| crystal | space group | system | theory | remark | result |
|---|---|---|---|---|---|
| HgCdTe2 | Pmn21 | Li on Hg's site | HSE06 | - | trap level E_t − E_v (0/1-) 0.04 eV; trap depth E_c − E_t (0/1-) 0.68 eV |
| MgHgTe2 | I-42d | La on Hg's site | DD-RSH-CAM | further charges may be stable | trap level E_t − E_v (1+/1-) 1.94 eV; trap depth E_c − E_t (1+/1-) 0.08 eV |
| monoclinic zirconium(IV) oxide | P21/c | defect pair of a La atom occupying a Zr lattice site and a Mg atom occupying a Zr lattice site | r2SCAN | the host may rearrange around La_Zr–Mg_Zr(+1); a lower state of La_Zr–Mg_Zr(+1) may be missing; the host may rearrange around La_Zr–Mg_Zr(0) | trap level E_t − E_v (1+/0) 0.08 eV |
| brannerite-type magnesium metavanadate | - | Dy atom occupying a Mg lattice site | HSE06 | 4f levels left out | trap level E_t − E_v (1+/0) 2.97 eV; trap depth E_c − E_t (1+/0) 1.19 eV |
| monoclinic hafnium(IV) oxide | P21/c | defect pair of a S atom occupying an O lattice site and a Ti atom occupying a Hf lattice site | HSE06 | - | trap level E_t − E_v (1-/2-) 5.23 eV; trap depth E_c − E_t (1-/2-) 0.46 eV |
| celestine (strontium sulphate) | - | interstitial O | DD-RSH-CAM | - | trap level E_t − E_v (2+/1+) 1.80 eV; trap depth E_c − E_t (2+/1+) 8.87 eV; trap level E_t − E_v (1+/0) 3.11 eV; trap depth E_c − E_t (1+/0) 7.57 eV; trap level E_t − E_v (0/2-) 5.63 eV; trap depth E_c − E_t (0/2-) 5.04 eV |
| Ti(SeO3)2 | P21/c | interstitial Li | r2SCAN with HSE06 band edges | further charges may be stable | trap level E_t − E_v (1+/0) 3.40 eV; trap depth E_c − E_t (1+/0) 0.62 eV |
| K3AlAs2 | P-1 | interstitial K | HSE06 | - | trap level E_t − E_v (1+/0) 1.12 eV; trap depth E_c − E_t (1+/0) 0.03 eV |